At the r²SCAN level, an O atom (bonded to 3 In; 2.66 Å from the defect) at an O vacancy (charge 0; the missing O was bonded to 3 In and 1 Zn; nearest metals In at 1.7 Å, In at 2.1 Å, Zn at 2.3 Å, In at 2.4 Å and Zn at 3.3 Å) in a-InGaZnO (In:Ga:Zn = 4:1:1) (remark: not checked against measurements; a learned potential made the glass; it may ionize in a larger cell; with the core hole its sign may differ) shows an initial-state O 1s binding-energy shift (relative to its element's mean in the defect-free film) of 0.37 eV and an initial-state O 1s binding-energy shift (relative to the same atom without the defect) of 0.26 eV.
At the r²SCAN level, Sb_C in 4H-SiC (4H polytype, hexagonal (h) C site, charge +1) shows a displacement of Sb from the lattice site of 0.02 Å.
At the r2SCAN+rVV10//rev-vdW-DF2 level, the SiClCH2CHCH2* → SiCH2CHCH2* + Cl* step on the Si-terminated PtSi(011) slab (axes b < a < c) (remark: the same calculation in rev-vdW-DF2 missed its lab check; the barrier may be far too high, as the path may not begin at the reactant's lowest pose) shows an activation barrier from the adsorbed reactant of 0.60 eV.
According to ωB97M-V//ωB97X-D3(BJ), the gas-phase dissociation TiCp(NMe2)3⁻ → Ti(NMe2)3⁻ + Cp (remark: not checked against measurements; a ground state's spin is unsure) has a dissociation energy at 0 K of 4.01 eV.
According to RPBE//rev-vdW-DF2, the fragmentation of surface-bound C2H5 into surface-bound CH3 and CH2 on the silicon-terminated (10-11) face of MoSi2 in its hexagonal form (remark: not checked against measurements) has a reaction energy (each species adsorbed separately) of -0.20 eV.
At the r2SCAN+rVV10 level, InMe3 adsorbed on amorphous Si2N2O with 1.7 NH2, 3.4 OH and 3.4 NH per nm² (coverage 0.85 per nm², intact) (remark: one small patch, and a learned potential made the glass; the surface is metastable, as it has a lower form) shows a deformation energy of the surface of 0.19 eV, a deformation energy of the adsorbate of 0.10 eV, an interaction energy of the deformed adsorbate and surface of -1.33 eV and a nonlocal dispersion term of the adsorption energy of -0.39 eV.
According to r2SCAN+rVV10//rev-vdW-DF2, the elementary step SiH2F* + * → SiHF* + H* on Mo3Si(110) with Si termination (remark: the same calculation in rev-vdW-DF2 missed its lab check; the top lies below the separated reactants or products) has an activation barrier from the adsorbed reactant of 0.04 eV.
At the ωB97M-V/SMD//B3LYP-D4 with no outer waters level, aqueous [MoO2(H3SiO4)(OH)(H2O)2] (distorted octahedral, singlet, ligand bound by 1 O, protonated at O ×3; ligand, in any protonation state: silicate) shows an intrinsic atomic orbital charge on Mo of 1.89 e, an intrinsic atomic orbital charge on the H3SiO4 ligand of -0.42 e, a mean intrinsic atomic orbital charge per water ligand of 0.08 e, an intrinsic atomic orbital charge on the hydroxide ligand of -0.41 e, a mean intrinsic atomic orbital charge per oxo ligand of -0.61 e and an intrinsic atomic orbital charge on the most positive H of 0.433 e.
According to transition-state theory on r2SCAN+rVV10, the reaction EtI → C2H4I* + H* (by C-H scission; EtI = iodoethane) on clean (111) facet of Cu (0.88 nm² cell, gas at 10 Pa) (remark: this method missed its lab check on sticking probabilities; a lower path may exist; with estimated vibrations) has a log10 of the prefactor of the reaction from the adsorbed state in s⁻¹ (250 °C) of 13.7 and a log10 of the rate constant of the reaction from the adsorbed state in s⁻¹ (250 °C) of 0.1.
According to RPBE on rescaled PBEsol geometries, the CoSi2(153) surface (fluorite structure, unreconstructed, terrace ending in a whole Si-Co-Si layer, vicinal to (111), second lowest-energy edge termination in PBEsol at midway chemical potentials, whose least coordinated atom is Si with 5 neighbours, stoichiometric) (remark: not checked against measurements) has a work function of 4.79 eV.
At the ωB97M-V//ωB97X-D3(BJ) level, the gas-phase dissociation BH(OH)2⁺ → BH(OH) + OH⁺ (remark: not checked against measurements) shows a dissociation energy at 0 K of 8.23 eV.
At the r²SCAN level, the RuAl(210) surface (Pm-3m, no. 221) (16.0 Å slab, relaxed in the 1×1 cell, cut between atomic planes 0.67 Å apart, with Ru outermost on one side and Al on the other) (remark: r2SCAN probably overstates the clean faces' magnetism) shows a work function (on the side cut with Ru outermost) of 4.36 eV and a work function (on the side cut with Al outermost) of 4.27 eV.
At the HSE level, Co_i in cubic BAs (F-43m, no. 216) (remark: a lower state may be missing; this method missed its lab check on levels) shows a zero phonon line (hole capture at charge 0) of 1.21 eV, a relaxation energy (hole capture at charge 0) of 0.08 eV, an emission peak if radiative (hole capture at charge 0) of 1.13 eV and an emission width at 300 K (hole capture at charge 0) of 0.15 eV.
According to r2SCAN+rVV10, zinc- and oxygen-doped cubic rocksalt AlN (2.08% of cation sites and 2.08% of anion sites, respectively) (stress-free, one quasi-random Al47ZnN47O cell) (remark: not checked against measurements) has a lattice constant a of 4.040 Å.
At the HSE level, Si_i in zincblende CdS (F-43m, no. 216) (remark: a lower state may be missing; the guest may have taken a host atom's site; a further charge may be stable; this method missed its lab check) shows a highest stable charge of 4 e.
According to transition-state theory on ωB97M-V//PBE0-D3(BJ), the gas-phase reaction AlCl3 + HF → AlFCl2 + HCl (remark: not checked against measurements; the saddle lies below the separated products; the reactants first form a complex; the barrier from the reactants' complex may be much higher; at the collision or kT/h limit) has a log10 of the rate per molecule in s⁻¹ under 100 Pa of the co-reactant (200 °C) of 7.0.
According to optB88-vdW//rev-vdW-DF2, the CH3Cl* → CH3* + Cl* step on the Al-terminated γ-TiAl(110) slab (remark: the same calculation in rev-vdW-DF2 missed its lab check; the program warned about an electronic state) has an activation barrier from the adsorbed reactant of 0.74 eV and an energy of the transition state relative to the gas-phase reactant of 0.38 eV.
According to transition-state theory on optB88-vdW//r2SCAN+rVV10, the reaction O-H* + HfCp2Me2 → O-Hf(C5H5)Me2* + CpH (HfCp2Me2 = bis(cyclopentadienyl)dimethylhafnium) at a full inhibitor layer of bis(dimethylamino)dimethylsilane (bound by SiMe2(NMe2)2 + H* → SiC4H12N* + C2H7N; 1.7 per nm²) on amorphous HfO2 surface with an OH density of 6.7 nm⁻² (1.19 nm² cell, gas at 10 Pa) (remark: not checked against measurements; an upper limit; from a constrained structure, not a true saddle; includes a rearrangement of the surface; one patch of a glass that a learned potential made; the true top may be higher; with estimated vibrations) has a log10 of the rate constant of the reaction from the adsorbed state in s⁻¹ (250 °C) of -13.2.
At the r2SCAN+rVV10 level, orthorhombic Pca2₁ ZrO2 with Ce on 12.5% of cation sites, the dopants ordered in consecutive neighbouring cation planes perpendicular to the polar phase's a axis (stress-free, Zr28Ce4O64 cell, uniform polarization reversal with the polar and spacer layers swapping roles) shows a mean travel of the anions relative to the cations of 0.560 Å and an effective charge of an anion over its travel of -1.95 e.
At the ωB97X-D3(BJ) level, the gas-phase protolysis Ru(EtCp)(dmpd) + HI → Ru(EtCp)I + Hdmpd (Hdmpd: 2,4-dimethyl-1,3-pentadiene, dmpd: 2,4-dimethylpentadienyl) shows a Ru-C distance (reacting bond in the first reactant) of 2.13 Å, a Ru-C Mayer bond order (reacting bond in the first reactant) of 2.96, a Hirshfeld charge on the Ru in the first reactant of 0.34 e, a H-I distance (reacting bond in the second reactant) of 1.61 Å and a H-I Mayer bond order (reacting bond in the second reactant) of 0.99.
According to DD-r2SCAN, the (Va_Si + Ga_Si) complex in zincblende SiGe (an ordered alloy, net spin 0 μB at charge +1 and 1 μB at charge 0) (remark: the same atoms are lower as another defect; such barriers missed their lab check, and real ones can be far lower) has a Marcus capture barrier (electron capture at charge +1) of 1.99 eV, a classical capture barrier from the configuration-coordinate curves (hole capture at charge 0) of 0.00 eV and a Marcus capture barrier (hole capture at charge 0) of 0.00 eV.
According to CCSD(T)//ωB97X-D3(BJ), the gas-phase dissociative ionization e⁻ + OsO2F2 → OsO2F⁺ + F + 2 e⁻ (remark: not checked against measurements; some of this molecule's thresholds have a large triples correction) has a thermochemical threshold energy at 0 K of 13.46 eV.
At the LAK on r2SCAN geometries level, an O atom (bonded to 2 In and 1 Ga at 1.84 to 2.10 Å) in a-InGaZnO (In:Ga:Zn = 3:1:1) (defect-free, quenched sample 1) (remark: such values missed their lab check; a learned potential made the glass) shows a quadrupole coupling C_Q of ¹⁷O of 5.05 MHz.
According to transition-state theory on optB88-vdW//r2SCAN+rVV10, the reaction Hf(NMe2)4 → C8H23HfN4* + H* (by C-H scission; Hf(NMe2)4 = tetrakis(dimethylamido)hafnium) at a full inhibitor layer of ethanol (bound by EtOH → C2H5O* + ½ H2; 6.7 per nm²), less one molecule per cell, on bare W(110) (1.48 nm² cell, gas at 10 Pa) (remark: not checked against measurements; assumes that the H is carried off; its electronic state is in doubt; the reference layer relaxed to a lower form; with estimated vibrations) has a log10 of the net rate per site in s⁻¹, ignoring competing reactions (150 °C) of -12.7, a log10 of the net rate per site in s⁻¹, ignoring competing reactions (250 °C) of -11.6 and a log10 of the net rate per site in s⁻¹, ignoring competing reactions (350 °C) of -10.8.